Computed values

| Compound | Symmetry | System | Method | Result |
|---|---|---|---|---|
| Ag₂SnTe₂Se | Cmc2₁ | gap: G0W0, wavelength: 248, thickness: 500 | r2SCAN with independent particles and G0W0's gap, at long wavelengths | long-wave refractive index by independent particles 3.49; long-wave birefringence by independent particles 0.223 |
| silver bismuth telluride AgBiTe₂ | I-42d | - | Meep, on r2SCAN+rVV10 with the gap of HSE06 | wire-grid extinction ratio at 248 nm 27.7 dB; wire-grid transmittance at 248 nm 44 % |
| SiTeS | Pbam | temperature: 300 | r2SCAN+rVV10 | lattice thermal conductivity in its best direction at 300 K by the Boltzmann equation in r2SCAN 5.85 W/(m K); mean lattice thermal conductivity with one isotope of each element at 300 K by the Boltzmann equation in r2SCAN 2.42 W/(m K); share of the heat-carrying phonons' scattering that is by four-phonon collisions at 300 K by the Boltzmann equation in r2SCAN 35.4 %; free path beyond which half of the heat is carried at 300 K by the Boltzmann equation in r2SCAN 17.8 nm; lattice thermal conductivity along a at 300 K by the Boltzmann equation in r2SCAN 0.55 W/(m K); lattice thermal conductivity along b at 300 K by the Boltzmann equation in r2SCAN 0.58 W/(m K) |
| cerium holmium oxide Ce₆HoO₁₂ | R-3 | (14-50)-oriented surface | r2SCAN | work function 2.65 eV |